When hexagonal Pt2Si3 [P63/mmc, #194] is calculated with hybrid DFT (HSE06), the average DOS within approximately ±0.4 eV of the Fermi level is 0.218 states/eV per atom.
When the (10-11) face of trigonal PtAg2 [P-3m1, #164] (11.4 Å film) is calculated with r²SCAN+SOC, the work function is 4.54 eV.
When NiAuIn4 [P4/mmm] is calculated with PET-OMat-S (machine-learned potential) (remark: without LO-TO splitting), the highest optical phonon frequency at Γ is 169 cm-1.
We ran DFT (PBEsol) on SrY2Ni4Ga2 [C2/m] and found that its mean atomic volume is 18.1 Å3/atom.
When the (10-11) face of rhombohedral Ti2Ni2Zn3 [R-3m, #166] (10.7 Å film) is calculated with r²SCAN+rVV10, the surface energy γ is 2.37 J/m^2.
We ran MACE-MPA-0 (machine-learned potential) on monoclinic Sc5Ga2N7 [C2/m, #12] and found that its enthalpy of formation is -1.37 eV atom⁻¹.
When tetragonal MgSc2Si2 [P4/mbm, #127] is calculated with DFT (PBEsol), the enthalpy of formation is -0.72 eV atom⁻¹.
When the (11-20) face of rhombohedral Ga5P2Sb3 [R3m, #160] (6.2 Å film) is calculated with DFT (r2SCAN), the ionization potential is 5.11 eV.
We ran rev-vdW-DF2 on a neutral vacancy on the Cu sublattice (V_Cu) in hexagonal TiCu2Al [P63/mmc, #194] (32-atom cell) and found that its average DOS within approximately ±0.4 eV of the Fermi level is 0.525 states/eV per atom.
We ran PET-OMat-S (machine-learned potential) on a neutral Pd vacancy (next to 1 Co and 11 Pd) in CoPd8 [I4/mmm] (27-atom cell, Pd-rich) and found that its defect formation energy is 1.38 eV.
When Te substituting for Se in LaPd4Se2 [P42/mnm] (1 in 8) is calculated with DFT (PBEsol), the average DOS within approximately ±0.4 eV of the Fermi level is 0.485 states/eV per atom.
We ran DFT (r2SCAN) on the (001) surface of Mg6Sn5Bi [Immm] (7.2 Å film) and found that its calculated electronic band gap is 0.00 eV.